Calculated properties

α-cristobalite SiO₂(101) surface with 4.9 single silanol groups per nm², O atom (in F4HO2W; bonded to H and O; donating an H bond to O) of the adsorbed product of the step O-WF5* + H2O2 → O-WF4(OOH)* + HF (earlier: WF6 binds at O-H and loses F as HF), θ = 0.61 nm⁻² by r2SCAN ΔSCF on r2SCAN+rVV10 geometries (remark: not checked against measurements; the product may have lower forms; less sure, as electrons probably drifted into a level that the hole pulls down) → core-level O 1s binding-energy shift (relative to O bonded to H and O in gaseous H2O2) -1.21 eV, final-state (screening) part of the O 1s shift (relative to O bonded to H and O in gaseous H2O2) -2.11 eV
alpha-aluminum oxide, Wᵢ, charge +2, spin 1, about S6 symmetry, nucleus: O with 4 Al at 1.89 to 2.17 Å and 1 W at 2.08 Å, 2.08 Å from the atom with the most spin, mean of 6 alike by DD-PBE0 on HSE06 geometries → isotropic ¹⁷O hyperfine coupling a 0.23 MHz, axial ¹⁷O hyperfine coupling b (A∥ = a + 2b) 2.66 MHz, quadrupole coupling eQVzz/h of ¹⁷O 1.45 MHz, net spin on the atom (in its Voronoi cell) 0.076 electrons
gaseous SnH3(SMe), name: trihydrido(methanethiolato)tin by G0W0@ωB97X-D3(BJ)//ωB97X-D3(BJ) → binding energy of occupied level 1 (counted from the highest, with levels of like energy grouped) 9.1 eV
A-lanthana, N_O, M_tot = 0 μ_B at q = +5, M_tot = 1 μ_B at q = +4 by r2SCAN (remark: an unsure charge correction; this method missed its lab check) → transition level above valence band (+5/+4) 0.33 eV, transition level below conduction band (+5/+4) 3.89 eV
fluorinated monoclinic HfO2(-111), with 18.3 F per nm², one impact of a neutral 75 eV Ar atom, incident along the normal, aimed at a point 0.1 Å from the highest atom, which is F, on a line that passes 0.08 Å from F 1.8 Å above the top and 0.69 Å from Hf at the top, slab at 0 K, at the moment of the greatest force on the projectile by r2SCAN+rVV10 on r2SCAN geometries (remark: not checked against measurements; one trajectory, not a mean) → potential energy (relative to the slab at rest and the projectile far away) 32.31 eV
Zr₂Al₂O₇ (amorphous), reaction Al-O + H2 → Al-H + H-O of one molecule with one Al-O bond, one bond selected for low product energy, r = 1.81 Å, CN(attacked Al) = 5 O, CN(leaving O) = 2 Al + 1 Zr, angles to the bond at the leaving atom 104° and 136° by r2SCAN+rVV10 (remark: a learned potential made the glass; other bonds change too; the attacked bond doesn't fully break) → zero-point correction to the reaction energy (from the free gas and the empty glass) 0.27 eV
reaction CH₃OH* + F* → CH₃O* + HF* on Ir(211) precovered with 12.8 F per nm², lateral cell area: 1.09 nm² by harmonic transition-state theory on r2SCAN+rVV10//rev-vdW-DF2 (remark: the same calculation in rev-vdW-DF2 missed its lab check on clean surfaces' barriers; the layer rearranges into a higher form than its reference, and a lower one may exist; an adsorbed state may be short-lived) → log10 of the backward rate constant in s⁻¹ (300 °C, per site at unit coverages) 9.2
GaN (gallium(III) nitride), Pb_Ga, charge state +1 by r2SCAN → Bader charge of N (mean over 4 atoms 2.1 Å from the defect's centre) -1.49 e, Bader charge of N (one atom 3.2 Å from the defect's centre) -1.62 e, Bader charge of Ga (one atom 3.2 Å from the defect's centre) 1.62 e, Bader charge of Ga (mean over 10 atoms 3.3 Å from the defect's centre) 1.62 e
gas-phase reaction MoF₆ + CH₃CH₂OH → Mo(CH₃CH₂O)F₅ + HF by ωB97M-V//ωB97X-D3(BJ) (remark: this method missed its lab check on transition metals' reaction enthalpies) → reaction enthalpy at 298 K -34.7 kJ/mol, Gibbs energy of reaction at 100 °C and 1 bar -33.4 kJ/mol, Gibbs energy of reaction at 200 °C and 1 bar -32.5 kJ/mol, Gibbs energy of reaction at 300 °C and 1 bar -31.7 kJ/mol, Gibbs energy of reaction at 400 °C and 1 bar -30.9 kJ/mol
transition state for diffusion of F into the Mo/Si-terminated tetragonal MoSi2(110) surface, the most weakly bound atom of an adsorbed layer of 9.3 F atoms/nm² (5 per cell), with the others left on the surface, between its most stable site on the surface and that 2.15 to 4.3 Å deep by rev-vdW-DF2 (remark: the saddle leads to a state with another adatom moved) → largest displacement of a host atom (in the cell, from all its F atoms together) 0.90 Å, strain energy of the host lattice (in the cell, from all its F atoms together) 2.90 eV
a-InGaZnO₄, O atom (bonded to 1 In, 1 Ga and 2 Zn; 2.96 Å from the defect) at an O vacancy (charge +2; the missing O was bonded to 1 In, 1 Ga and 2 Zn; nearest metals Zn at 1.9 Å, Ga at 2.0 Å, Zn at 2.4 Å, In at 2.5 Å and Ga at 3.2 Å) by LAK on r2SCAN geometries (remark: such values missed their lab check; a learned potential made the glass) → quadrupole coupling C_Q of ¹⁷O 2.56 MHz
SiC (space group P63mc), interstitial N at the Si core of the basal 30° Shockley partial, 4H polytype, Burgers vector 1/3⟨1-100⟩, line along ⟨11-20⟩, glide plane (0001), core structure: glide set, with its core atoms paired along the line, one defect per 12.3 Å of line by r2SCAN (remark: this method missed its lab check in Si) → binding energy to the dislocation (positive if they attract, Fermi level at mid-gap, charge +1 at the core and 0 in the bulk) 2.07 eV, binding energy to the dislocation (positive if they attract, charge +1) 2.80 eV, binding energy to the dislocation (positive if they attract, charge 0) 1.75 eV, binding energy to the dislocation (positive if they attract, charge -1) 2.00 eV
breakdown of Al(CH₃)₃* into Al(CH₃)₂* and CH₃* on an Mo(110) surface carrying a preadsorbed Cl layer of 5.3 atoms per nm², lateral cell area: 1.12 nm² by harmonic transition-state theory on rev-vdW-DF2 (remark: this method missed its lab check on clean surfaces' barriers; the layer rearranges into a higher form than its reference, and a lower one may exist; may be too fast, as any rise to the separated fragments isn't counted) → log10 of the reaction probability per collision from the gas (300 °C, if the layer doesn't block it) 0.0
2 F at a regular As–As bond near the interface of Al₂O₃ on GaAs(001) with an As-terminated surface, distance from interface 1 1.0 Å, within GaAs, upper (001) face ending in As and adjoining Al₂O₃ by HSE06 (remark: one site in one model; the passivant doesn't stay bonded at the defect; the defect moves or rebonds away from this site; this method missed its lab check) → isotropic As-75 hyperfine coupling of the atom with the most spin (charge state -1) 468.5 MHz
monoclinic zirconium dioxide, (Ta_Zr–Y_Zr) defect complex, charge +1, spin 1/2, about C1 symmetry, nucleus: Ta with 7 O at 1.91 to 2.23 Å, part of the defect, 3.71 Å from the atom with the most spin by DD-PBE0 on HSE06 geometries → net spin on the atom (in its Voronoi cell) -0.002 electrons
CH₃CH(CH₃)OH(ads) → CH₃CH(CH₃)O(ads) + H(ads) on acetylacetonate-covered Ru(0001) (2.5 ligands/nm²), 1.59 nm² cell, acac: acetylacetonate by harmonic transition-state theory on r2SCAN+rVV10//rev-vdW-DF2 (remark: the same calculation in rev-vdW-DF2 missed its lab check on clean surfaces' barriers; the barrier may be too high, as the path starts above the reactants' lowest state; may be too fast, as any rise to the separated fragments isn't counted) → log10 of the forward rate constant in s⁻¹ (200 °C) 7.1, log10 of the forward rate constant in s⁻¹ (300 °C) 8.2, log10 of the forward rate constant in s⁻¹ (400 °C) 9.0
sixfold-coordinated site on ScF₃(100), reaction ScBr3* → Sc vacancy + ScBr3(g) at a top Sc atom (originally bonded to 6 F), A = 1.62 nm² per surface cell by ωB97M-V//r2SCAN+rVV10 (remark: not checked against measurements; a state may be metastable; includes a rearrangement of the surface; the vacancy's form may be peculiar to r2SCAN+rVV10) → desorption energy of the etch product 4.38 eV
In₂O₃ (amorphous), reaction In-O + NH3 → In-NH2 + H-O of one molecule with one In-O bond, at one 2.21 Å bond picked for a low transition state, with the attacked In bonded to 5 O, and the leaving O to 4 In at angles of 86°, 94° and 146° to the bond, at the transition state by r2SCAN+rVV10 (remark: a learned potential made the glass; other bonds change too) → imaginary wavenumber with the rest of the glass held still 241 cm-1, distance from the attacked In to the leaving O 3.11 Å, distance from the attacked In to the molecule's N 2.19 Å, distance from the molecule's N to the transferred H 1.84 Å, distance from the leaving O to the transferred H 0.98 Å
amorphous oxide with a metal composition of In:Ga:Zn = 5:1:3, O atom (bonded to 4 In at 2.07 to 2.34 Å), pristine structure from quench run 5 by HSE06 on r2SCAN geometries (remark: such values missed their lab check; a learned potential made the glass) → quadrupole coupling C_Q of ¹⁷O 3.92 MHz
zinc-blende GaP (space group F-43m), Zn on Ga's site next to interstitial H, charge -1, spin 1/2, about Cs symmetry, nucleus: P with 4 Ga at 2.36 to 2.38 Å, 2.38 Å from the atom with the most spin, mean of 2 alike by r2SCAN on HSE06 geometries (remark: this charge is never the stable one; the isotropic part lacks core polarization) → isotropic ³¹P hyperfine coupling a 68.8 MHz, axial ³¹P hyperfine coupling b (A∥ = a + 2b) 9.21 MHz
amorphous indium zinc oxide with an atomic In:Zn ratio of 5:1, O atom (bonded to 3 In; 3.25 Å from the defect) at interstitial H (charge +1; as a hydroxyl; nearest metals In at 2.6 Å, In at 2.8 Å, In at 2.9 Å, In at 2.9 Å and In at 3.1 Å) by r2SCAN (remark: not checked against measurements; a learned potential made the glass; without the cell's charged background, about 0.2 eV higher per unit of positive charge; with the core hole its sign may differ) → initial-state O 1s binding-energy shift (relative to its element's mean in the defect-free film) -0.37 eV, initial-state O 1s binding-energy shift (relative to the same atom without the defect) -0.05 eV
GaSb (F-43m) with a substitutional germanium concentration of 1.1×10²¹ cm⁻³ (6.25% of the gallium sublattice), neutral dopants in a periodic supercell, lattice constants fixed at the undoped r2SCAN+rVV10 values, without SOC by HSE06 on r2SCAN geometries (remark: this method missed its lab check; the sampled k-points may miss some valleys) → rise of the absorption edge (undoped host with as many electrons in jellium) 0.650 eV, optical effective mass (undoped host with as many electrons in jellium) 0.201 m_e, unscreened plasma energy (undoped host with as many electrons in jellium) 2.75 eV
amorphous Al₂O₃ on an amorphous InGa₃Zn₂O₈ substrate, O atom (bonded to 3 Al at 1.80 to 1.89 Å; 4.8 Å into the amorphous Al2O3 from the interface) in a stack by PBEsol ΔSCF on HSE06 geometries (remark: atoms' shifts narrowly missed their lab check; one small model of the interface) → core-level O 1s binding-energy shift (relative to the mean line inside the amorphous Al2O3) -0.54 eV, initial-state part of the O 1s shift (relative to the mean line inside the amorphous Al2O3) -0.47 eV, final-state (screening) part of the O 1s shift (relative to the mean line inside the amorphous Al2O3) -0.07 eV
a-Ga₂O₃, O atom (neighbours Ga at 1.87 Å (which has 4 O), Ga at 1.91 Å (4 O), Ga at 1.92 Å (3 O); 3.22 Å from the defect) at an O vacancy (charge 0; the missing O was bonded to 3 Ga; nearest metals Ga at 1.4 Å, Ga at 1.7 Å, Ga at 2.5 Å, Ga at 3.3 Å and Ga at 3.4 Å) by r2SCAN with a full core hole (remark: such values missed their lab check; a learned potential made the glass) → shift of the onset of the O K-edge absorption (relative to the same atom without the defect) -0.59 eV, shift of the centroid of the O K-edge absorption (relative to the same atom without the defect) 0.02 eV
bare Pt(111), band of the symmetric Pt-O stretch of O bonded to three Pt (one mode per cell) at the reacting site after the step MoO2Cl2 → MoOCl2* + O*, 1.1 nm² cell by rev-vdW-DF2 (remark: such values missed their lab check in r2SCAN+rVV10; the product may have lower forms) → harmonic wavenumber 450 cm-1
V2AlC (space group P63/mmc), N trapped at a vacancy of Al, N next to 2 Al and 2 V, including the vacancy's formation, N taken from N2 gas, removed Al referred to the pure element by PBEsol on rescaled r2SCAN geometries (remark: not checked against measurements) → solution energy (without zero-point energy) 1.88 eV, solution energy (with zero-point energy from r2SCAN) 1.90 eV
gaseous IrCp(OH2), name: aqua(cyclopentadienyl)iridium by G0W0@ωB97X-D3(BJ)//ωB97X-D3(BJ) (remark: not checked against measurements; a ground state's spin is unsure) → binding energy of occupied level 1 (counted from the highest, with levels of like energy grouped) 5.8 eV, binding energy of occupied level 2 (counted from the highest, with levels of like energy grouped) 6.1 eV, binding energy of occupied level 3 (counted from the highest, with levels of like energy grouped) 6.7 eV, binding energy of occupied level 4 (counted from the highest, with levels of like energy grouped) 6.9 eV, binding energy of occupied level 5 (counted from the highest, with levels of like energy grouped) 7.4 eV, binding energy of occupied level 6 (counted from the highest, with levels of like energy grouped) 7.6 eV
Cl on O's site in amorphous Ga-Zn oxide (Ga:Zn = 1:1), mean over sites by HSE06 (relaxed in HSE06) (remark: a learned potential made the glass; not checked against measurements; some of its traps are shallow in r2SCAN, and may ionise in a larger cell) → transition level below conduction band (+1/-1) -0.08 eV
h-boron nitride (space group P6₃/mmc, no. 194), (C_N–C_N) defect complex, at the measured lattice, charge -1, spin 1/2, about C2v symmetry, nucleus: B with 2 N at 1.45 to 1.46 Å and 1 C at 1.48 Å, 1.48 Å from the atom with the most spin, mean of 2 alike by DD-PBE0 on HSE06 geometries → isotropic ¹¹B hyperfine coupling a -10.6 MHz, axial ¹¹B hyperfine coupling b (A∥ = a + 2b) -1.91 MHz, quadrupole coupling eQVzz/h of ¹¹B 4.07 MHz, net spin on the atom (in its Voronoi cell) 0.040 electrons
β-Si₃N₄(0001) surface with 6.0 NH₂ and 6.0 NH groups per nm², C atom (in a molecule with no bond to the surface; bonded to O and 2 C; one of 2 alike) of intact adsorbed 2,2,6,6-tetramethyl-3,5-heptanedione (enol), θ = 0.67 nm⁻² by PBEsol ΔSCF on r2SCAN+rVV10 geometries (remark: not checked against measurements; less sure, as electrons probably drifted into a level that the hole pulls down) → core-level C 1s binding-energy shift (relative to C bonded to O and 2 C in gaseous Hthd, a mean over 2 such atoms) -0.73 eV
polar orthorhombic Hf₀.₅Zr₀.₅O₂ (space group Pca2_1) with 9.38% of the cations replaced by Y and 9.38% by V, zero stress, single Hf₁₃Zr₁₃Y₃V₃O₆₄ SQS, lowest-energy unconstrained switching path found, 32 f.u. reversed by r2SCAN+rVV10 (remark: the polar phase is strongly distorted) → volume per cation site (at the transition state) 34.13 Å³, theoretical band gap (at the transition state) 2.4 eV
amorphous In-Ga-Zn oxide (In:Ga:Zn = 3:2:1), Ga atom (with a share of the trapped electrons; neighbours O at 1.88, 1.91 and 1.94 Å; nearest metal Ga at 2.38 Å; 1.73 Å from the defect) at an O vacancy holding one H (charge -1; as H on metal; the missing O was bonded to 2 In and 2 Ga; nearest metals Ga at 1.6 Å, Ga at 1.7 Å, In at 2.5 Å, In at 2.9 Å and In at 3.5 Å) by LAK on r2SCAN geometries (remark: such values missed their lab check; a learned potential made the glass; metals trap two of the electrons, and in HSE06 such forms are almost never as stable as charge +1; includes a lasting rearrangement of the glass; the sign means little, as η is near 1) → quadrupole coupling C_Q of ⁷¹Ga 23.8 MHz, field-gradient asymmetry η 0.99